With r²SCAN+rVV10, we obtain for Pm-3n Nb3Ge(100) on P-421m BaSe3(001) a shortest distance across of 2.57 Å and an interface dipole of -2.30 eV. Calculations on the interface between Tb and CdSe(10-10) with r²SCAN with HSE06 band edges (remark: this method failed a lab check: a barrier's change between two contacts on one III–V crystal; this method failed a lab check: a barrier's change between two nitrides or other such compounds on Si or Ge; 4f levels left out) yield an electron barrier of -0.317 eV and a hole barrier of 1.73 eV. Calculations on Fm-3m PbSe(111) with a P-3m1 Ag2BaS2(0001) overlayer with r²SCAN+rVV10 with HSE06 band edges yield a valence offset (film less substrate) of -1.15 eV and a conduction offset (film less substrate) of 0.523 eV. With HSE06 with spin–orbit coupling, we obtain for Al0.1875Ga0.8125N/Al0.3125Ga0.6875N on Al0.1875Ga0.8125N(0001) an electron barrier from the first layer into the second of 0.132 eV, a calculated first layer's gap of 3.60 eV and a calculated second layer's gap of 3.85 eV. With r2SCAN, we obtain for half-Heusler yttrium palladium bismuthide [F-43m] a formation energy of -1.05 eV/atom. With r²SCAN+rVV10 with HSE06 band edges, we obtain for Pmmn CuTe(001) on Cmcm Ca3VN3(010), fit 2 (remark: this method failed a lab check: a barrier's change between two metals on one substrate) an electron barrier of 1.41 eV and a hole barrier of 0.495 eV. With r²SCAN+rVV10, we obtain for R-3m KYS2(10-14) on F-43m SiC(110) a work of separation of 1.33 J/m², a shortest distance across of 2.30 Å and an interface dipole of -2.05 eV. Calculations on the In0.8125Ga0.1875As–In0.8125Ga0.1875P heterointerface on a (001) InP substrate with HSE06 with spin–orbit coupling yield an electron barrier from the first layer into the second of 0.483 eV, a hole barrier from the first layer into the second of 0.464 eV, a calculated first layer's gap of 0.421 eV and a calculated second layer's gap of 1.37 eV.